Computed values

Crystal	Space group	System	Theory	Remark	Result
amorphous Ga-Zn-O with Ga:Zn = 1:1	-	H atom (of a hydroxyl; nearest O at 1.007 and 1.60 Å; its O has Zn at 1.99 Å (which has 4 O), Zn at 2.03 Å (4 O), Zn at 2.10 Å (4 O)) at interstitial H (charge -1; as a hydroxyl; nearest metals Zn at 2.4 Å, Zn at 2.4 Å, Zn at 2.5 Å, Zn at 2.6 Å and Ga at 2.7 Å)	LAK on r²SCAN geometries	such values missed their lab check, which had only other elements; a learned potential made the glass; metals trap two of the electrons; includes a lasting rearrangement of the glass	quadrupole coupling C_Q of ²H 0.171 MHz; field-gradient asymmetry η 0.01
clean Ta(110) surface	-	Mo atom (bonded to 5 Cl, and to 4 Ta of the surface) of intact adsorbed MoCl5, surface coverage 0.81 nm⁻²	r²SCAN on r²SCAN+rVV10 geometries	at best metastable, as a reacted form is lower	Bader charge of Mo (ground state) 0.68 e; Bader charge of Mo (with the core hole, counting its charge) 0.34 e; adsorbate's gain of Bader electrons with the core hole (which overstates the charge transfer) 1.21
reaction 1/2 [Cu(iPr-amd)]2(g) + 1/4 [Al(CH3)3]2(g) → Cu(s) + 1/2 Al(iPr-amd)(CH3)2(g) + 1/2 CH3CH(CH3)NC(CH3)NC(CH3)CH3(g) + 1/2 CH4(g)	-	iPr-amd: N,N'-diisopropylacetamidinate	rev-vdW-DF2	this method missed its lab check, putting depositions too far uphill	electronic reaction energy -0.88 eV; reaction free energy with each gas at 1 bar (200 °C) -1.57 eV; reaction free energy with each gas at 1 bar (300 °C) -1.70 eV; reaction free energy with each gas at 1 bar (400 °C) -1.83 eV
As1 B1	F-43m, No. 216	strained along the (110) plane normal, no lateral cell relaxation	HSE06 on r²SCAN geometries	not checked against measurements	ideal strength in uniaxial strain (estimated at r2SCAN's peak strain) 36.7 GPa